Computed values

| Crystal | Space group | Theory | Result |
|---|---|---|---|
| Zn$_3$Pt$_2$Ir | Cmmm, no. 65 | r2SCAN | spectral extent of optical hyperbolicity 0.00 eV; mean imaginary part of the interband dielectric function from 800 to 2500 nm 27 |
| CoSO4 | Pmn21 | HSE06 | calculated bandgap energy 4.71 eV |
| Pb5(PO4)3Br | P63/m | r2SCAN shifted to the HSE06 gap + SOC | long-wavelength refractive index 2.07; high-frequency dielectric constant ε$_∞$ 4.28; 589 nm refractive index 2.13; long-wavelength Δn 0.009; Δn at 589 nm 0.011; Abbe number 24 |
| Cs8O3Cl2 | C2/m | r2SCAN+rVV10 | electric field gradient V$_{zz}$ at Cl 0.39 ×10²¹ V/m²; (V$_{xx}$ − V$_{yy}$)/V$_{zz}$ at the Cl site 0.32; modulus of the chlorine nuclear quadrupole coupling e²Qq/h 0.779 MHz; highest Cl NQR frequency 0.396 MHz |
| NpNa$_2$O$_2$Cl$_4$ | C2/m, no. 12 | r2SCAN | saturation magnetization 0.056 T |
| ZrPu$_2$Rb$_2$Se$_6$ | C2/m, no. 12 | r2SCAN+rVV10 | opposite-spin valence band edge below the VBM 1.28 eV; spin splitting between the conduction band edges 0.47 eV |
| C34H22S4 | C2/m | r2SCAN+rVV10 | calculated smallest direct gap 1.00 eV |
| Ba2SbO4 | I4/mmm | r2SCAN | electric field gradient V$_{zz}$ at Ba -6.63 ×10²¹ V/m²; (V$_{xx}$ − V$_{yy}$)/V$_{zz}$ at the Ba site 0.00; modulus of the barium nuclear quadrupole coupling e²Qq/h 37.8 MHz; highest Ba NQR frequency 18.9 MHz; electric field gradient V$_{zz}$ at Sb -6.57 ×10²¹ V/m²; (V$_{xx}$ − V$_{yy}$)/V$_{zz}$ at the Sb site 0.00 |